DFT results

Formula & Case & Functional & Remark & Stiffness coefficient C11 [GPa] & Stiffness coefficient C12 [GPa] & Stiffness coefficient C13 [GPa] & Stiffness coefficient C33 [GPa] & Stiffness coefficient C44 [GPa] \\
\hline
wz-AlN with a cation-site Sc concentration of 16.7% & (0001) film, +2% biaxial strain, one Al₄₀Sc₈N₄₈ SQS, single-domain & r2SCAN meta-GGA & not checked against measurements & 325 & 123 & 118 & 234 & 121 \\